compound & case & functional & remark & result \\
\hline
methylated amorphous SiO₂ as a model for SiOCH, with 2.8 Si–CH₃ nm⁻² and 1.4 OH nm⁻² & dimethylbis(methylcyclopentadienyl)hafnium adsorbed, 1.45 nm² cell & transition-state theory on optB88-vdW//r2SCAN+rVV10 & not checked against measurements; one patch of a glass that a learned potential made; the slab may have a lower form & Arrhenius desorption activation energy of the intact molecule at 250 °C 0.90 eV; base-10 logarithm of the rate constant for desorption of the intact molecule in s⁻¹ at 150 °C 6.9; base-10 logarithm of the rate constant for desorption of the intact molecule in s⁻¹ at 250 °C 9.0; base-10 logarithm of the rate constant for desorption of the intact molecule in s⁻¹ at 350 °C 10.4; base-10 logarithm of the rate constant for desorption of the intact molecule in s⁻¹ at 450 °C 11.3 \\
non-crystalline Si₃N₄ with 4.3 surface NH₂ and 4.3 surface NH per square nanometer & HfCl4 adsorbed on a full inhibitor layer of benzenethiol (bound by PhSH + NH2* → C6H5S* + NH3; 3.4 per nm²), less one molecule per cell,, 1.16 nm² cell & transition-state theory on r2SCAN+rVV10 & not checked against measurements; one patch of a glass that a learned potential made; the slab has a lower form; with estimated vibrations & Arrhenius desorption activation energy of the intact molecule at 250 °C 1.34 eV; log10 of the attempt frequency for molecular desorption in s⁻¹ at 250 °C 18.6; base-10 logarithm of the rate constant for desorption of the intact molecule in s⁻¹ at 150 °C 2.6; base-10 logarithm of the rate constant for desorption of the intact molecule in s⁻¹ at 250 °C 5.7; base-10 logarithm of the rate constant for desorption of the intact molecule in s⁻¹ at 350 °C 7.8 \\